{"formula": "P6_3mc GaN with a substitutional S_N concentration of 9.2×10²⁰ cm⁻³ (2.08% of N sites)", "case": "periodic neutral impurities, r2SCAN lattice of the undoped host, spin-orbit coupling neglected", "xc": "DFT-r2SCAN", "remark": "not checked against measurements", "number of free electrons per dopant": 1}
{"formula": "theta-Al2O3", "sg": "C2/m", "case": "O-vacancy-assisted migration of O-site F, path: the lowest for long-range travel along one line, charge +3", "xc": "DFT-HSE06", "remark": "the pair may not be bound; a rival form or path lies close; not checked against measurements", "lowest principal value of the saddle's elastic dipole less the ground state's orientation average (positive if it expands the crystal) [eV]": -9.0, "middle principal value of the saddle's elastic dipole less the ground state's orientation average (positive if it expands the crystal) [eV]": 7.0, "highest principal value of the saddle's elastic dipole less the ground state's orientation average (positive if it expands the crystal) [eV]": 12.0}